Q: What does DFT (r2SCAN) give for an In atom (neighbours O at 2.13, 2.14, 2.21, 2.23 and 2.30 Å; nearest metal Zn at 2.90 Å; 2.03 Å from the defect) with the most spin in its sphere at an O vacancy (charge +1; the missing O was bonded to 2 In, 1 Ga and 1 Zn; nearest metals Zn at 1.8 Å, In at 2.0 Å, Ga at 2.1 Å, In at 3.1 Å and Ga at 3.6 Å) in InGaZnO4 quenched into the amorphous state at 3 K ps⁻¹ (remark: a learned potential made the glass; it may ionize in a larger cell; this form is never the stable one in HSE06)?
A: The site-projected s spin magnetisation (PAW sphere) is 0.079 electrons, the on-site p spin magnetisation within the PAW radius is 0.064 electrons and the d-orbital spin population in the atom's PAW sphere is 0.009 electrons.

Q: What does PBEsol on rescaled r2SCAN geometries give for an unsupported 0.55-nm-thick nanosheet with (100) faces, made of orthorhombic IrSi (#62) (6 atomic layers thick, terminated on each side by Si 1.00 Å above the next Ir plane before relaxation, current in the [001] direction at 300 K) (remark: not checked against measurements)?
A: The width-normalized ballistic conductance is 3.06 G₀/nm, the ballistic conductance per unit area is 0.429 ×10¹⁵ S/m², the area-normalized ballistic conductance relative to bulk is 1.30 and the σ/σ_bulk (same constant τ) is 1.30.

Q: What does LAK on r2SCAN geometries give for an O atom (bonded to 3 In and 1 Zn; 3.55 Å from the defect) at interstitial H (charge -1; as a hydroxyl; nearest metals In at 2.6 Å, In at 2.6 Å, In at 2.6 Å, In at 2.7 Å and In at 3.4 Å) in amorphous oxide with a metal composition of In:Ga:Zn = 10:1:1 (remark: such values missed their lab check; a learned potential made the glass; it may ionize in a larger cell; metals trap two of the electrons, and in HSE06 such forms are almost never as stable as charge +1)?
A: The ¹⁷O C_Q is -1.03 MHz.

Task: estimate the PBEsol ΔSCF on r2SCAN+rVV10 geometries result for a surface Ta atom (bonded to 5 N, and to O of the adsorbate; level with the adsorbate-free surface's top heavy atom; one of 2 alike) beside reacted O2 (split into 2 × O (on Ta)) on clean, distorted cubic TaN(100) surface (surface coverage 0.65 nm⁻²) (remark: its lab check passed, but had no case like this; the thin slab distorts; the surface is metastable, as it has a lower form; the slab is probably too thin, so it may be 0.4 eV off; its calibration, in a metal, may not carry over; other products may be lower).
Answer: Ta 4f7/2 core-electron binding energy (CEBE) from EF on a scale anchored to one measured line 24.24 eV